First-principles data

H-covered Ge(110), reaction H* + H* → H2(g) (recombinative desorption) at two top atoms that surface each other across a trough (Ge-H and Ge-H), 1.36 nm² cell | transition-state theory on rev-vdW-DF2//r²SCAN+rVV10 (remark: r2SCAN+rVV10 missed its lab check on barriers) | log10 k (k in s⁻¹) at 300 °C 1.7 | log10 k (k in s⁻¹) at 400 °C 3.7 | log10 k (k in s⁻¹) at 500 °C 5.1
clean Si(001)-(2×1) under −3.0% biaxial strain, reaction Ge (adatom) + Si (top layer) → Ge (top layer) + Si (adatom) (an adatom's exchange into the top layer), 2.22 nm² surface cell | transition-state theory on RPBE//r²SCAN+rVV10 (remark: not checked against measurements; a spin crossing wasn't calculated; a structure isn't fully relaxed; its electronic state is in doubt) | log10 k (k in s⁻¹) at 400 °C 3.8 | log10 k (k in s⁻¹) at 600 °C 5.9 | log10 k (k in s⁻¹) at 800 °C 7.3 | log10 k (k in s⁻¹) at 1000 °C 8.2
otherwise H-covered AlN(0001), reaction NH2* + H* → NH3(g) (recombinative desorption) at two neighbouring top atoms (Al-NH2 and Al-H), H on three top atoms in four, 1.00 nm² cell | transition-state theory on rev-vdW-DF2//r²SCAN+rVV10 (remark: r2SCAN+rVV10 missed its lab check on barriers; the path was followed in a higher electronic state; the products lie above the transition state; the surface rearranged as it relaxed) | log₁₀ k at 1100 °C (barrier crossing, k in s⁻¹) 5.3 | log₁₀ k at 1350 °C (barrier crossing, k in s⁻¹) 6.6 | log₁₀ k at 1600 °C (barrier crossing, k in s⁻¹) 7.6
hydroxylated α-Al$_2$O$_3$ substrate, (0001) face, bridging OH site density 15.3 nm⁻², reaction O-H* + CoCp2 → O-Co(C5H5)* + CpH (first ligand exchange), 1.37 nm² surface cell | transition-state theory on rev-vdW-DF2//r²SCAN+rVV10 (remark: r2SCAN+rVV10 missed its lab check on barriers; a higher saddle may lie on the way; a lower path may exist; a spin crossing wasn't calculated; its electronic state is in doubt; the path was followed in a higher electronic state) | common logarithm of the rate constant in s⁻¹ for the adsorbed reactant to cross the barrier at 100 °C -21.4 | common logarithm of the rate constant in s⁻¹ for the adsorbed reactant to cross the barrier at 200 °C -14.2 | common logarithm of the rate constant in s⁻¹ for the adsorbed reactant to cross the barrier at 300 °C -9.5 | common logarithm of the rate constant in s⁻¹ for the adsorbed reactant to cross the barrier at 400 °C -6.2
clean GaN(10$\bar{1}$0) (ε$_∥$ = −3.0%), reaction NH3(g) → NH2* + H* (dissociative adsorption; NH2 goes to the Ga atom and H to the N atom) at two bonded surface atoms (bare Ga and bare N), 1.24 nm² surface cell | transition-state theory on r²SCAN+rVV10 (remark: this method missed its lab check on barriers) | common logarithm of the rate constant in s⁻¹ for the adsorbed reactant to cross the barrier at 700 °C 9.0 | common logarithm of the rate constant in s⁻¹ for the adsorbed reactant to cross the barrier at 900 °C 9.8 | common logarithm of the rate constant in s⁻¹ for the adsorbed reactant to cross the barrier at 1100 °C 10.3
Si(001)-2×1 with H background coverage around the reaction site and one Sb surface atom at the nearest like site not bonded to that site, reaction Si2H6(g) → SiH3* + SiH3* (dissociative adsorption) at the two atoms of one dimer (bare Si and bare Si), no H bonded to Sb, surface unit cell of 2.36 nm² | transition-state theory on HSE06-D3(BJ)//r²SCAN+rVV10 (remark: r2SCAN+rVV10 missed its lab check on barriers) | common logarithm of the rate constant in s⁻¹ for the adsorbed reactant to cross the barrier at 800 °C 10.3 | common logarithm of the rate constant in s⁻¹ for the adsorbed reactant to cross the barrier at 1000 °C 10.7
α-cristobalite SiO2(101) with 4.9 single silanols per nm², reaction La-O-H* + Hf(NMe2)4 → La-O-Hf(NMe2)3* + HNMe2 (next cycle's ligand exchange; following O-H* + LaCp3 → O-La(C5H5)2* + CpH and then O-La(C5H5)2* + H2O → O-La(C5H5)(OH)* + CpH and then O-La(C5H5)(OH)* + H2O → O-La(OH)2* + CpH; the grafted La is bonded to two O and two OH of the surface), 1.63 nm² cell | transition-state theory on RPBE//r²SCAN+rVV10 (remark: r2SCAN+rVV10 missed its lab check on barriers; a barrierless path may exist; a lower path may exist; other bonds change too) | common logarithm of the rate constant in s⁻¹ for the adsorbed reactant to cross the barrier at 100 °C 6.7 | common logarithm of the rate constant in s⁻¹ for the adsorbed reactant to cross the barrier at 200 °C 8.0 | common logarithm of the rate constant in s⁻¹ for the adsorbed reactant to cross the barrier at 300 °C 8.8 | common logarithm of the rate constant in s⁻¹ for the adsorbed reactant to cross the barrier at 400 °C 9.4
otherwise clean Ge(001)-2×1, with one Sn atom as the first atom's partner in its dimer, reaction Cl* + H* → HCl(g) (recombinative desorption) at neighbouring atoms of two dimers in one row (Ge-Cl and Ge-H), 2.56 nm² cell | transition-state theory on RPBE//r²SCAN+rVV10 (remark: r2SCAN+rVV10 missed its lab check on barriers; the products lie above the transition state) | log10 k (k in s⁻¹) at 300 °C 2.7 | log10 k (k in s⁻¹) at 400 °C 4.2 | log10 k (k in s⁻¹) at 500 °C 5.3
otherwise pristine Si(001)-2×1 surface except for one P atom located just underneath the site, reaction BH2* → BH* + H* (decomposition of an adsorbed fragment; the group's H moves to a surface Si atom that is three or more bonds from its site, and its B atom bonds to a surface Si atom that is two bonds from its site) at the two atoms of one dimer (Si-BH2 and Si-H), 2.36 nm² surface cell | transition-state theory on RPBE//r²SCAN+rVV10 (remark: r2SCAN+rVV10 missed its lab check on barriers; its electronic state is in doubt; the surface rearranged as it relaxed) | log10 k (k in s⁻¹) at 400 °C 4.3 | log10 k (k in s⁻¹) at 600 °C 6.3 | log10 k (k in s⁻¹) at 800 °C 7.6 | log10 k (k in s⁻¹) at 1000 °C 8.4
(11$\bar{2}$0)-oriented α-AlF$_3$, ligand transfer F* + Al(CH3)3 → CH3* + AlF(CH3)2, which hands CH3 to a top Al atom (originally bonded to 5 F), 1.39 nm² surface cell | transition-state theory on r²SCAN+rVV10 (remark: this method missed its lab check on barriers; a higher saddle may lie on the way; the products lie above the transition state) | lg(k/s⁻¹) at 150 °C, reactant already adsorbed 9.6 | lg(k/s⁻¹) at 250 °C, reactant already adsorbed 10.3 | lg(k/s⁻¹) at 350 °C, reactant already adsorbed 10.7
clean (111) surface of Cu, reaction SiMe3* → SiMe2* + Me* (further dissociation; following SiMe3(NMe2) → SiMe3* + NMe2*; the grafted Si is bonded to three Cu of the surface), 0.88 nm² surface cell | transition-state theory on rev-vdW-DF2//r²SCAN+rVV10 (remark: not checked against measurements) | log10 k (k in s⁻¹) at 100 °C -1.6 | log10 k (k in s⁻¹) at 200 °C 1.4 | log10 k (k in s⁻¹) at 300 °C 3.4 | log10 k (k in s⁻¹) at 400 °C 4.9
Ru(0001)-(2×2)-O surface (0.25 ML, hcp sites), reaction Ru(EtCp)2 → C14H17Ru* + H* (dissociative adsorption), 1.01 nm² surface cell | transition-state theory on rev-vdW-DF2//r²SCAN+rVV10 (remark: r2SCAN+rVV10 missed its lab check on barriers) | common logarithm of the rate constant in s⁻¹ for the adsorbed reactant to cross the barrier at 100 °C 0.9 | common logarithm of the rate constant in s⁻¹ for the adsorbed reactant to cross the barrier at 200 °C 3.3 | common logarithm of the rate constant in s⁻¹ for the adsorbed reactant to cross the barrier at 300 °C 4.9 | common logarithm of the rate constant in s⁻¹ for the adsorbed reactant to cross the barrier at 400 °C 6.0